{"formula": "orthorhombic Hf0.5Zr0.5O2 sandwiched between two TiN(111) electrodes", "case": "added Si atom (bonded to 1 O at 1.76 Å, 2 Ti at 2.57 to 2.59 Å and 1 Zr at 2.81 Å; 2.1 Å into the orthorhombic Hf0.5Zr0.5O2 from the electrode's outer plane that the polarization points towards) at Si on Zr's site (2.1 Å into the orthorhombic Hf0.5Zr0.5O2 from the electrode's outer plane that the polarization points towards) in a stack", "xc": "PBEsol ΔSCF on r2SCAN geometries", "remark": "atoms' shifts narrowly missed their lab check; one small model of the interface; includes a wider rearrangement of the stack; atoms move off their sites; the stack's own moments are left out; the oxide's binding energies are probably too high", "Si 2p XPS peak position in binding energy (EF = 0, calibrated to one measured peak) [eV]": 99.83}
{"formula": "amorphous SiO2 between Pt(111) electrodes", "case": "Si atom (bonded to 4 O at 1.61 to 1.62 Å; 4.3 Å into the amorphous SiO2 from the electrode's outer plane) in a stack", "xc": "LAK ΔSCF on r2SCAN geometries", "remark": "atoms' shifts narrowly missed their lab check; one small model of the interface; the stack has a lower, rebuilt form; the oxide's binding energies are probably too high", "Si 2p XPS peak position in binding energy (EF = 0, calibrated to one measured peak) [eV]": 103.26}